Calculated properties

When a surface O atom (bonded to H and Si, and to Hf of the adsorbate; donating an H bond to O; level with the adsorbate-free surface's top heavy atom) beside the adsorbed product of the step Hf-O-H* + TiCl4 → Hf-O-TiCl3* + HCl (earlier: HfCl4 binds at O-H and loses Cl as HCl, then H2O replaces the grafted group's Cl with OH, releasing HCl (three times)) on α-cristobalite SiO2(101) with 4.9 Q³ silanols/nm² (at a coverage of 0.61/nm²) is calculated with HSE06 ΔSCF on r²SCAN+rVV10 geometries (remark: its lab check passed, but had no case like this; the product may have lower forms), the O 1s core ionization energy (relative to the vacuum level of the surface with no adsorbate, calibrated using one experimental peak) is 539.87 eV and the O 1s CLS relative to the substrate component is 1.92 eV.